Computed values

At the RPBE level, a (11-20) slab of TiSiC2 (P3m1) (9.7 Å film) shows a CBM depth below vacuum of 3.14 eV.

According to DFT (PBEsol), WGeSi (Cmcm) has a density of states within about 0.2 eV of the Fermi energy of 0.159 states/eV per atom.

At the DFT (r2SCAN) level, the Li_Mg defect in B2 MgSc (Pm-3m) (1 in 16) shows a density of states within about 0.4 eV of the Fermi energy of 1.028 states/eV per atom.

According to DFT (PBE), the As_Ge defect in Ge (6.25% As) has a length of lattice vector a of 5.802 angstrom, an average distance from the dopant site to its 4 nearest neighbors of 2.569 angstrom and a change in cell volume per atom of 1.812 %.

At the DFT (PBE) level, MgZnCd2O4 (Amm2) shows a m_e* of 0.12 mₑ.

According to PW91, a (11-20) slab of Cd2SSe (R-3m) (6.0 Å film) has an electron work function of 4.77 eV.

According to HSE06@PBE, a (110) film of SiS2 (about 10 Å thick, with O for the outermost S) has a calculated direct band gap of 4.408 eV.

According to PET-MAD-S 1.6+D3(BJ) (machine-learned potential), GaAlTe2 (P3m1) has an elastic stiffness c44 of 9.29 GPa.